{"compound": "the reaction SiOC(CH3)(CHC(CH3)(O))* → acac* + Si* on Co(0001)", "system": "acac: acetylacetonate", "method": "optB88-vdW//rev-vdW-DF2", "remark": "the same calculation in rev-vdW-DF2 missed its lab check", "activation barrier relative to the adsorbed reactant [eV]": 0.47}
{"compound": "clean m-HfO2(001)", "system": "etch step *HfF + HF(g) → *HfF-F + H (on 1 O) (HF splitting its H-F bond; once the site has reacted with 1 HF), 1.06 nm² surface cell", "method": "HSE06-D3(BJ)//r²SCAN+rVV10", "remark": "not checked against measurements; the surface is metastable, as it has a lower form", "adsorption energy of the unreacted molecule (negative = exothermic) [eV]": -0.37, "reaction energy from the separated reactants to the product [eV]": -2.50}
{"compound": "amorphous InGaZnO4 of low density (5.24 g/cm³)", "system": "O atom (bonded to 1 In, 1 Ga and 2 Zn at 1.87 to 2.21 Å), defect-free, quenched sample 2", "method": "LAK on r²SCAN geometries", "remark": "such values missed their lab check; a learned potential made the glass", "¹⁷O quadrupole coupling constant (C_Q) [MHz]": 3.09}
{"compound": "asymmetric 46.4° grain boundary (12 -11 5)/(16 -3 -5) (Σ29) in fcc Al", "method": "r2SCAN", "remark": "not checked against measurements; a lower structure may exist; sensitive to the k-points", "γ_GB [J m⁻²]": 0.63}
{"compound": "TaO(OH)3(H2O)2(aq) + H⁺ + NCS⁻ = Ta(NCS)(OH)4(H2O)(aq) + H2O", "system": "ligand, in any protonation state: thiocyanate", "method": "DLPNO-CCSD(T)/CBS//B3LYP-D4 plus ωB97M-V/SMD solvation with no outer waters and a literature proton hydration energy", "remark": "not checked against measurements, and ωB97M-V/SMD's mean absolute error on binding constants is 8.1 log units", "base-10 logarithm of the equilibrium constant at 25 °C": 3.6}
{"compound": "substrate-free ZrO2 film with a thickness of 12 cation layers, cut parallel to the (011) plane of the polar Pca21 crystal", "system": "P along c, 1 F⁻ adsorbed on the P+ surface and 1 F substituting for O on the P− surface per 38 Å²", "method": "PBEsol on r²SCAN+rVV10 geometries", "remark": "not checked against measurements; rough, as the bare film leaves this phase", "energy of reaction of HF with the clean slab to give surface charges and H2O, per charge pair (negative if downhill) [eV]": -1.954}
{"compound": "wz-AlN with a cation-site Sc concentration of 16.7%", "system": "(0001) film under 0% biaxial strain, one quasirandom Al40Sc8N48 supercell, lowest of the unconstrained polarization-reversal paths found, 48 f.u. reversed", "method": "LDA", "remark": "not checked against measurements", "polarisation switching barrier [meV per formula unit]": 77.9}
{"compound": "amorphous In-Ga-Zn-O (In:Ga:Zn = 1:4:1)", "system": "O atom (neighbours Ga at 1.89 Å (which has 4 O), Ga at 1.91 Å (5 O), Ga at 2.03 Å (4 O); 2.38 Å from the defect) at interstitial H (charge -1; as H on metal; nearest metals Zn at 1.6 Å, Ga at 1.8 Å, Ga at 2.7 Å, Ga at 3.4 Å and Ga at 3.4 Å)", "method": "LAK ΔSCF on r²SCAN geometries", "remark": "not checked against measurements; a learned potential made the glass; usually not the lowest form at this charge; without the cell's charged background, about 0.2 eV higher per unit of positive charge", "O 1s core-level binding energy shift relative to the O average in the defect-free film [eV]": 0.28}
{"compound": "bare beta-Ga2O3(010)", "system": "ligand transfer O* + BBr3 → O-BBr2* + Br*, which hands Br to a top Ga atom (originally bonded to 3 O), 1.37 nm² surface cell", "method": "r²SCAN+rVV10", "remark": "the surface is metastable, as it has a lower form", "zero-point energy change upon adsorption prior to reaction [eV]": 0.04, "ZPVE correction to ΔE_rxn (product relative to separated reactants) [eV]": 0.05}
{"compound": "one Cu adatom on the Ir(111) surface biaxially compressed by 3%", "method": "transition-state theory on r²SCAN+rVV10", "remark": "not checked against measurements", "Γ_hop per path in the easiest direction at 25 °C [s⁻¹]": 6.1e+09, "Γ_hop per path in the easiest direction at 100 °C [s⁻¹]": 2e+10, "Γ_hop per path in the easiest direction at 250 °C [s⁻¹]": 7.6e+10}
{"compound": "zinc-blende Si0.5Ge0.5", "space_group": "F-43m", "system": "Si-site Nb (Nb_Si), atomically ordered alloy, net magnetization 1 μB/cell (q = 0), 2 μB/cell (q = -1)", "method": "r2SCAN", "remark": "this method missed its lab check", "(0/-) charge transition level above the VBM [eV]": 0.25, "(0/-) charge transition level below the CBM [eV]": 0.53}
{"compound": "gas-phase reaction WO2Br → WOBr + O", "method": "r²SCAN+rVV10//PBE0-D3(BJ)", "remark": "not checked against measurements", "Δ_rH(298 K) [kJ/mol]": 702.6}
{"compound": "otherwise clean Si(001)-2×1", "system": "reaction AsH2* → AsH* + H* (decomposition of an adsorbed fragment; the group's H moves to a surface Si atom that is two bonds from its site, and its As atom bonds to a surface Si atom that is two bonds from its site) at the two atoms of one dimer (Si-AsH2 and Si-H), 2.36 nm² cell", "method": "HSE06-D3(BJ)//r²SCAN+rVV10", "remark": "not checked against measurements; a bare dimer is flat rather than buckled in some state", "best-site reaction energy to the product, among the sites sampled [eV]": -0.82}
{"compound": "gaseous Zr(NEt2)⁺", "system": "triplet, rearranged, cation of: (diethylamido)zirconium", "method": "ωB97M-V//ωB97X-D3(BJ)", "remark": "the singlet is spin-contaminated, so the true gap is probably about twice this", "E_el(S = 0) − E_el(S = 1) [eV]": 0.15}
{"compound": "a rearranged form of amorphous Al2O3 with OH, after replacing 5.4 OH per nm² by Cl", "system": "1.11 nm² cell", "method": "r²SCAN+rVV10", "remark": "a rebuilt layer, which a real surface needn't reach; from a provisional projection; one patch of a glass that a learned potential made", "mean ICOHP of the intact Al–O back bonds before modification, for surface Al bonded to 1 Cl of the added atoms [eV]": -5.48, "mean ICOHP of the intact Al–O back bonds after modification, for surface Al bonded to 1 added Cl [eV]": -5.41}
{"compound": "amorphous SiO2 surface bearing 4.1 OH groups per nm²", "system": "reaction O-[C3H9Si]* + Ir(acac)3 → O-Ir(acac)2* + [C3H9Si]acac (Ir(acac)3 = tris(acetylacetonato)iridium) at a full inhibitor layer of (dimethylamino)trimethylsilane (bound by SiMe3(NMe2) + H* → SiC3H9* + C2H7N; 2.8 per nm²), less one molecule per cell,, A = 1.45 nm², P = 10 Pa", "method": "transition-state theory on ωB97M-V//r²SCAN+rVV10", "remark": "not checked against measurements; a higher saddle may lie on the way; one patch of a glass that a learned potential made; the slab has a lower form; with estimated vibrations", "log10 of net reaction events per site per second at 150 °C, disregarding competing reactions": -27.9, "log10 of net reaction events per site per second at 250 °C, disregarding competing reactions": -23.4, "log10 of net reaction events per site per second at 350 °C, disregarding competing reactions": -20.4}